Computed values

A C atom (bonded to 3 H and N; one of 10 alike) of intact adsorbed Ta(NMe2)5 on hydroxylated monoclinic HfO2(-111), with 2.3 terminal OH and 2.3 bridging OH per nm² (coverage 0.76 per nm²) was studied in r²SCAN+rVV10 (remark: at best metastable, as a reacted form is lower), where its smallest bonded C–H distance equals 1.09 Å, its largest bond length d(C–H) equals 1.10 Å, its bond distance R(C–N) equals 1.45 Å and its vertical distance above the highest heavy atom of the adsorbate-free surface equals 5.3 Å.
Within r²SCAN+rVV10, a C atom (bonded to 2 H and 2 C; one of 2 alike) of intact adsorbed (benzene)(1,3-cyclohexadiene)ruthenium on adsorbate-free Mo(110) (coverage 0.89 per nm²) (remark: partly dissociated, with a bond stretched by over 18%) is found to have a smallest bonded C–H distance of 1.09 Å, a largest bond length d(C–H) of 1.10 Å, a d_min(C–C) of 1.52 Å, a length of the longest carbon–carbon bond of 1.54 Å and a vertical distance above the highest heavy atom of the adsorbate-free surface of 4.6 Å.
A C atom (in CH3; bonded to 3 H, and to Al of the surface) of reacted AlMe2(OiPr) (split into C4H10AlO (on Al and O) and CH3 (on Al)) on bare alpha-Al₂O₃ (0001) (coverage 0.73 per nm²) was studied in r²SCAN+rVV10 (remark: other products may be lower), where its smallest bonded C–H distance equals 1.09 Å, its largest bond length d(C–H) equals 1.11 Å, its distance from adsorbate C to the bonded surface Al atom equals 2.00 Å and its vertical distance above the highest heavy atom of the adsorbate-free surface equals 2.4 Å.
A C atom (bonded to 3 H and N; C-N 1.40 Å; one of 3 alike) of intact adsorbed Al(NMe2)3 on Ru(0001), with a quarter layer of O in hcp hollows (2×2) (coverage 0.99 per nm²) was studied in r²SCAN+rVV10, where its smallest bonded C–H distance equals 1.09 Å, its largest bond length d(C–H) equals 1.19 Å and its vertical distance above the highest heavy atom of the adsorbate-free surface equals 1.7 Å.
Within r²SCAN+rVV10, a C atom (bonded to 2 H, C and Ga; C-C 1.53 Å, C-Ga 2.00 Å; one of 2 alike) of intact adsorbed GaEt3 on bare Si(100) in the p(2×2) buckled-dimer reconstruction (coverage 0.85 per nm²) (remark: at best metastable, as a reacted form is lower) is found to have a smallest bonded C–H distance of 1.09 Å, a largest bond length d(C–H) of 1.10 Å and a vertical distance above the highest heavy atom of the adsorbate-free surface of 2.9 Å.
A C atom (in C6H15HfN2; bonded to 3 H and N; one of 2 alike) of the adsorbed product of the step O-Hf(NEtMe)3* → O-Hf(NEtMe)(NMeCHMe)* + HNEtMe (earlier: Hf(NEtMe)4 binds at O-H and loses NEtMe as HNEtMe) on low-cristobalite SiO₂ (101) facet terminated by single silanols at 4.9/nm² (coverage 0.61 per nm²) was studied in r²SCAN+rVV10 (remark: the product may have lower forms), where its smallest bonded C–H distance equals 1.09 Å, its largest bond length d(C–H) equals 1.10 Å, its bond distance R(C–N) equals 1.43 Å and its vertical distance above the highest heavy atom of the adsorbate-free surface equals 3.9 Å.
Within r²SCAN+rVV10, a C atom (bonded to 3 H and N; one of 6 alike) of intact adsorbed ZrCp(NMe2)3 on amorphous Si₃N₄ with areal densities of 4.3 × 10¹⁴ NH₂/cm² and 4.3 × 10¹⁴ NH/cm² (coverage 0.86 per nm²) (remark: one small patch, and a learned potential made the glass; the surface is metastable, as it has a lower form; partly dissociated, with a bond stretched by over 18%; a bond of the surface opens) is found to have a smallest bonded C–H distance of 1.09 Å, a largest bond length d(C–H) of 1.10 Å, a bond distance R(C–N) of 1.45 Å and a vertical distance above the highest heavy atom of the adsorbate-free surface of 3.2 Å.
Within r²SCAN+rVV10, a C atom (in C8H8O2Ru; bonded to 2 H and 2 C; one of 2 alike) of reacted tricarbonyl(1,3-cyclohexadiene)ruthenium (split into C8H8O2Ru (on Cu) and CO (on Cu)) on bare Cu(111) (coverage 1.14 per nm²) (remark: other products may be lower) is found to have a smallest bonded C–H distance of 1.09 Å, a largest bond length d(C–H) of 1.10 Å, a d_min(C–C) of 1.51 Å, a length of the longest carbon–carbon bond of 1.53 Å and a vertical distance above the highest heavy atom of the adsorbate-free surface of 5.0 Å.